DFT results

Cs2PtTeO6 (space group P-3m1) by r²SCAN → mn* parallel to the (001) plane 12 m₀, conduction-band effective mass along c 2.6 m₀
Li3AlMo2O6(AsO4)2 (space group P-1) by r²SCAN → average Bader volume of Li 3.4 Å3, average Bader volume of Al 3.2 Å3, average Bader volume of Mo 8.9 Å3, average Bader volume of As 7.4 Å3, average Bader volume of O 14.2 Å3
NaCeMgCl6 (space group P-31c) by r²SCAN+U → DOS effective mass md* of the conduction band 40 m₀, effective density of states at the conduction band edge at 300 K 6.2e+21 cm⁻³, E(next same-spin CB) − E(lowest CB) 0.00 eV, absolute energy difference between the majority- and minority-spin conduction band edges 0.82 eV, hole DOS mass mdh 28 m₀, VB effective density of states at 300 K 3.8e+21 cm⁻³
NaBa3Os2O9 (space group P63/mmc) by r²SCAN → plasma energy 0.57 eV, Fermi velocity vF (rms) 0.80 ×10⁵ m/s, interconnect figure of merit ρλ 133 ×10⁻¹⁶ Ω m², minimum plasma frequency 0.48 eV, max. plasma freq. 0.71 eV, resistivity × MFP along the best axis 92.0 ×10⁻¹⁶ Ω m²
TaVPt6 (space group P4/mmm) by r²SCAN → Fermi-level density of states 0.32 per eV per atom
CaHf2N3 (space group Immm) by r²SCAN → real part ε1 of the complex permittivity for 633 nm light 2.8, imaginary part of the dielectric constant at a wavelength of 633 nm 4.7
Fe4GeO8 (space group C2/m) by HSE06 → calculated Eg (direct) 3.59 eV
SrGa12O19 (space group P63/mmc) by r²SCAN shifted to the HSE06 gap → direct absorption onset at α = 1 μm⁻¹ 4.52 eV, calculated absorption edge offset above Eg 0.53 eV, direct absorption onset at α = 10 μm⁻¹ 5.55 eV, α at 589 nm (direct transitions only) 0.00 per μm, η_max of an ideal 0.5 μm thick solar cell (direct transitions only) 0.0 %